First-principles data

r2SCAN+rVV10 predicts that Ti-alloyed polar Pca2₁ HfO2 with Ti on 25% of cation sites (stress-free, one quasi-random Hf24Ti8O64 cell) has an effective coordination of Ti atoms of 6.1, an average length of bonds to Ti of 2.018 Å, an effective coordination of Hf atoms of 6.7, an average length of bonds to Hf of 2.120 Å, an effective coordination of O atoms of 3.3 and an average length of bonds to O of 2.090 Å.
r2SCAN+rVV10 gives Ti:ZrO2 in the antipolar Pbca phase, 6.25 cation% Ti (clamped to the polar phase's (111) plane at -2% biaxial strain, in its own lowest orientation, one quasi-random Zr30Ti2O64 cell) an effective coordination of Ti atoms of 6.4, an average length of bonds to Ti of 2.031 Å, an effective coordination of Zr atoms of 6.8, an average length of bonds to Zr of 2.134 Å, an effective coordination of O atoms of 3.4 and an average length of bonds to O of 2.124 Å.
r2SCAN+rVV10 predicts that tetragonal (P42/nmc) ZrO2 doped with 12.5 at.% Ti (cation basis) (clamped to the polar phase's (111) plane at 0% biaxial strain, in its own lowest orientation, one quasi-random Zr28Ti4O64 cell) (remark: the tetragonal cell is distorted, and is tetragonal only on average) has an effective coordination of Ti atoms of 4.7, an average length of bonds to Ti of 1.912 Å, an effective coordination of Zr atoms of 6.4, an average length of bonds to Zr of 2.137 Å, an effective coordination of O atoms of 3.0 and an average length of bonds to O of 2.101 Å.
r2SCAN+rVV10 predicts that tetragonal (P42/nmc) HfO2 doped with 6.25 at.% Ti (cation basis) (clamped to the polar phase's (111) plane at 0% biaxial strain, in its own lowest orientation, one quasi-random Hf30Ti2O64 cell) has an effective coordination of Ti atoms of 4.4, an average length of bonds to Ti of 1.893 Å, an effective coordination of Hf atoms of 6.4, an average length of bonds to Hf of 2.126 Å, an effective coordination of O atoms of 3.2 and an average length of bonds to O of 2.110 Å.
r2SCAN+rVV10 gives a rutile cell of 8 TiO2 formula units with 2 Ti replaced with Sc and 2 H inserted interstitially (lowest arrangement found, stress-free, space group P1) (remark: not checked against measurements) a Ti-site ECoN of 5.3, a maximum Ti displacement from the ideal position of 0.27 Å, a maximum O displacement from the ideal position of 0.35 Å, a mean H–X distance (X = bonded atom) of 0.984 Å, a shortest bond distance involving hydrogen of 0.984 Å and a H-site ECoN of 1.
r2SCAN+rVV10 gives the 8-formula-unit anatase TiO2 cell containing 1 substitutional La_Ti and 1 interstitial Li_i (lowest arrangement found, stress-free, space group P1) (remark: not checked against measurements) a Ti-site ECoN of 5.5, a maximum Ti displacement from the ideal position of 0.33 Å, a maximum O displacement from the ideal position of 0.82 Å, a mean Li–X distance (X = bonded atom) of 1.928 Å, a shortest bond distance involving lithium of 1.890 Å and a Li-site ECoN of 5.
r2SCAN+rVV10 predicts that Te-doped anatase TiO2 (4 Te replacing Ti per 8 f.u.) (one quasi-random cell, stress-free, space group P1) (remark: not checked against measurements; the anatase cell is partly reconstructed; functionals give different forms of the anatase cell) has a Ti-site ECoN of 5.1, a maximum Ti displacement from the ideal position of 0.92 Å and a maximum O displacement from the ideal position of 1.63 Å.
r2SCAN+rVV10 gives the Ruddlesden–Popper (RP) compound Sr2TiO4 ((001) film at +1% biaxial strain, space group I4/mmm) (remark: not checked against measurements) a Ti-site ECoN of 6, a maximum Ti displacement from the ideal position of 0.00 Å and a maximum O displacement from the ideal position of 0.04 Å.
r2SCAN+rVV10 predicts that the Ruddlesden–Popper (RP) compound Sr5Ti4O13 ((001) film at +3% biaxial strain, space group Cmc21) (remark: not checked against measurements) has a Ti-site ECoN of 5.4, a maximum Ti displacement from the ideal position of 0.19 Å and a maximum O displacement from the ideal position of 0.15 Å.
r2SCAN+rVV10 predicts that the Ruddlesden–Popper (RP) compound Sr3Ti2O7 ((001) film at -1% biaxial strain, space group I4/mmm) (remark: not checked against measurements) has a Ti-site ECoN of 6, a maximum Ti displacement from the ideal position of 0.04 Å and a maximum O displacement from the ideal position of 0.05 Å.